gaseous RhBr3, name: rhodium tribromide | r2SCAN-D4//ωB97X-D3(BJ) (remark: not checked against measurements; a ground state's spin is unsure) | first vertical ionization energy: 9.05 eV | electron affinity at the fixed neutral geometry: 2.85 eV | EA_adiab: 3.93 eV
gaseous CBr3, name: tribromomethyl radical | PBE0-D3(BJ)//ωB97X-D3(BJ) (remark: not checked against measurements) | first vertical ionization energy: 8.14 eV | electron affinity at the fixed neutral geometry: 0.95 eV | EA_adiab: 2.16 eV | vertical detachment energy of the anion: 3.17 eV
gaseous SnCl2(OH2), name: aquadichlorotin | r2SCAN-D4//ωB97X-D3(BJ) (remark: not checked against measurements) | first vertical ionization energy: 9.54 eV | first adiabatic ionization energy: 9.02 eV | electron affinity at the fixed neutral geometry: 0.36 eV | adiabatic EA with the anion optimized to a complex of weakly interacting fragments: 1.42 eV | E(neutral) − E(anion) at the optimised anion geometry (weakly bound fragments): 2.16 eV
gaseous GeH2(CF3), name: dihydrido(trifluoromethyl)germanium | CCSD(T)//ωB97X-D3(BJ) (remark: not checked against measurements) | first vertical ionization energy: 9.38 eV | first adiabatic ionization energy: 8.44 eV | electron affinity at the fixed neutral geometry: 1.73 eV | EA_adiab: 2.46 eV | vertical detachment energy of the anion: 3.12 eV
gaseous CH2FCHF2, name: 1,1,2-trifluoroethane | ωB97M-V//ωB97X-D3(BJ) (remark: unsure, as CCSD(T) disagrees) | first vertical ionization energy: 12.56 eV
gaseous AlMe3(C2H4), name: (ethylene)trimethylaluminium | PBE0-D3(BJ)//ωB97X-D3(BJ) (remark: not checked against measurements) | first vertical ionization energy: 9.03 eV | first adiabatic ionization energy: 8.19 eV | EA_adiab: 0.70 eV | vertical detachment energy of the anion: 2.02 eV
gaseous SnCl, name: tin monochloride | r2SCAN-D4//ωB97X-D3(BJ) (remark: not checked against measurements) | first vertical ionization energy: 7.30 eV | first adiabatic ionization energy: 7.24 eV | electron affinity at the fixed neutral geometry: 1.32 eV | EA_adiab: 1.45 eV | vertical detachment energy of the anion: 1.53 eV
gaseous SnPhCl3, name: trichloro(phenyl)tin | B2GP-PLYP-D3(BJ)//ωB97X-D3(BJ) (remark: not checked against measurements) | first vertical ionization energy: 9.87 eV | first adiabatic ionization energy: 9.54 eV | electron affinity at the fixed neutral geometry: 0.43 eV | EA_adiab: 1.86 eV | vertical detachment energy of the anion: 3.28 eV
gaseous CHF2Cl, name: chlorodifluoromethane | B2GP-PLYP-D3(BJ)//ωB97X-D3(BJ) | first vertical ionization energy: 12.50 eV | first adiabatic ionization energy: 11.83 eV
gaseous SnH2(iPr), name: dihydrido(isopropyl)tin | B2GP-PLYP-D3(BJ)//ωB97X-D3(BJ) (remark: not checked against measurements) | first vertical ionization energy: 7.61 eV | first adiabatic ionization energy: 6.87 eV | electron affinity at the fixed neutral geometry: 1.15 eV | EA_adiab: 1.76 eV | vertical detachment energy of the anion: 2.17 eV
gaseous CHF2I, name: difluoroiodomethane | CCSD(T)//ωB97X-D3(BJ) | first vertical ionization energy: 10.17 eV | first adiabatic ionization energy: 9.91 eV
gaseous AlOCl, name: chlorooxoaluminium | PBE0-D3(BJ)//ωB97X-D3(BJ) (remark: not checked against measurements) | first vertical ionization energy: 10.07 eV | first adiabatic ionization energy: 9.81 eV | electron affinity at the fixed neutral geometry: 1.03 eV | EA_adiab: 1.78 eV | vertical detachment energy of the anion: 2.62 eV